Computed values

When WMn2Si in No. 225 is calculated with GGA-PBEsol (remark: doubtful), the density of states N(E) averaged over approximately EF ± 0.2 eV is 0.405 states/eV per atom.
We ran LDA on a (001)-oriented film of Sr5Sn2 (roughly 8 angstroms thick) and found that its density of states N(E) averaged over approximately EF ± 0.2 eV is 0.702 states/eV per atom.
When the (100) surface of BaRhPtIn2 in No. 129 (7.0 Å thick film) is calculated with r²SCAN, the density of states N(E) averaged over approximately EF ± 0.2 eV is 0.478 states/eV per atom.
We ran MS-PBEl on ZrCo2P2 in No. 164 and found that its density of states N(E) averaged over approximately EF ± 0.2 eV is 0.825 states/eV per atom.
We ran LDA on the (10-10) surface of HgBi2 in P-3m1 (7.8 Å film) (remark: doubtful) and found that its density of states N(E) averaged over approximately EF ± 0.2 eV is 0.489 states/eV per atom.
When the (11-20) surface of In2CuAu3Sn3 in No. 156 (6.9 Å thick film) is calculated with GGA-PBEsol, the density of states N(E) averaged over approximately EF ± 0.2 eV is 0.535 states/eV per atom.
When the (100) surface of La5CoAu2 in No. 55 (13.5 Å thick film) is calculated with HSE06, the density of states N(E) averaged over approximately EF ± 0.2 eV is 0.760 states/eV per atom.
When the (11-20) surface of Ti2InN in R3m (9.1 Å film) is calculated with LDA, the density of states N(E) averaged over approximately EF ± 0.2 eV is 0.629 states/eV per atom.
We ran GGA-PBEsol on the (10-10) surface of La6GaSb2 in P-62m (14.7 Å film) and found that its density of states N(E) averaged over approximately EF ± 0.2 eV is 1.383 states/eV per atom.
We ran HSE06 on the (110) surface of Mg2YAg in No. 216 (12.4 Å thick film) and found that its density of states N(E) averaged over approximately EF ± 0.2 eV is 0.595 states/eV per atom.
We ran r²SCAN on the (100) surface of Pd2PtGe2 in Cmc21 (5.7 Å film) (remark: doubtful) and found that its density of states N(E) averaged over approximately EF ± 0.2 eV is 0.497 states/eV per atom.
When Cu3Au-type PtCu3 is calculated with r²SCAN (remark: doubtful), the density of states N(E) averaged over approximately EF ± 0.2 eV is 0.446 states/eV per atom.
When a (001)-oriented film of ScHfNi (slab thickness of about 8 Å, surface indexed in the ordered cell) is calculated with GGA-PBEsol (remark: doubtful: the average over energy may be far from the value at the Fermi level itself, and can even change the other way), the density of states N(E) averaged over approximately EF ± 0.2 eV is 1.158 states/eV per atom.
We ran LDA on a two-dimensional crystal of VSe2 in No. 160 (2-layer stack) and found that its density of states N(E) averaged over approximately EF ± 0.2 eV is 0.541 states/eV per atom, its spin polarisation of the electronic states near the Fermi level is -14.38 % and its largest atomic spin magnetic moment is 0.762 μ_B.
We ran BEEF-vdW on LaNiSiN in No. 129 and found that its density of states N(E) averaged over approximately EF ± 0.2 eV is 0.492 states/eV per atom.
We ran GGA-PBEsol on the (10-10) surface of ScAu2Zn2Ga in No. 164 (11.6 Å thick film) and found that its density of states N(E) averaged over approximately EF ± 0.2 eV is 0.379 states/eV per atom.
We ran HISS on a (110) film of ScAuAg (about 7 Å thick, with Pd for the outermost Ag) and found that its density of states N(E) averaged over approximately EF ± 0.2 eV is 0.445 states/eV per atom.
When the (11-20) surface of LaYS2 in No. 166 (5.9 Å thick film) is calculated with MS-PBEl, the density of states N(E) averaged over approximately EF ± 0.2 eV is 0.497 states/eV per atom.
We ran r²SCAN on WIr2In in No. 123 and found that its density of states N(E) averaged over approximately EF ± 0.2 eV is 0.423 states/eV per atom and its mean Fermi velocity ⟨vF⟩ is 7.243 10⁵ m/s.
We ran r2SCAN+D3(BJ)-ATM on the (100) surface of SrPtAuAl5 in No. 44 (8.2 Å thick film) (remark: doubtful) and found that its density of states N(E) averaged over approximately EF ± 0.2 eV is 0.476 states/eV per atom.
We ran HISS on the (100) surface of Ni3Sn2Sb in No. 63 (11.8 Å thick film) and found that its density of states N(E) averaged over approximately EF ± 0.2 eV is 0.426 states/eV per atom.
When the (10-10) surface of Sr2Ag3In6 in P-62m (14.6 Å film) is calculated with GGA-PBEsol (remark: doubtful), the density of states N(E) averaged over approximately EF ± 0.2 eV is 0.367 states/eV per atom.
When the (10-10) surface of CaPd2Sn in No. 194 (7.9 Å thick film) is calculated with r²SCAN, the density of states N(E) averaged over approximately EF ± 0.2 eV is 0.433 states/eV per atom.
When the (100) surface of CuBiO3 in Pnma (13.2 Å film) is calculated with HISS, the density of states N(E) averaged over approximately EF ± 0.2 eV is 0.237 states/eV per atom.